crystal  case  functional  remark  result
bare W(110)  bis(cyclopentadienyl)dimethylhafnium adsorbed on a full inhibitor layer of pyridine (bound by pyridine → C5H4N* + ½ H2; 4.7 per nm²), 1.48 nm² cell  transition-state theory on optB88-vdW//r²SCAN+rVV10  not checked against measurements; with estimated vibrations  Arrhenius activation energy of molecular desorption at 250 °C 0.71 eV; common logarithm of k_des in s⁻¹ for the molecularly adsorbed species leaving intact at 150 °C 9.4; common logarithm of k_des in s⁻¹ for the molecularly adsorbed species leaving intact at 250 °C 11.0; common logarithm of k_des in s⁻¹ for the molecularly adsorbed species leaving intact at 350 °C 12.1
methylated amorphous SiO₂ as a model for SiOCH, with 2.8 Si–CH₃ nm⁻² and 1.4 OH nm⁻²  phenylphosphonic acid adsorbed, 1.45 nm² periodic slab model  transition-state theory on HSE06-D3(BJ)//r²SCAN+rVV10  not checked against measurements; one patch of a glass that a learned potential made; the slab may have a lower form  Arrhenius activation energy of molecular desorption at 250 °C 1.46 eV; common logarithm of k_des in s⁻¹ for the molecularly adsorbed species leaving intact at 150 °C 1.9; common logarithm of k_des in s⁻¹ for the molecularly adsorbed species leaving intact at 250 °C 5.2; common logarithm of k_des in s⁻¹ for the molecularly adsorbed species leaving intact at 350 °C 7.4; common logarithm of k_des in s⁻¹ for the molecularly adsorbed species leaving intact at 450 °C 9.0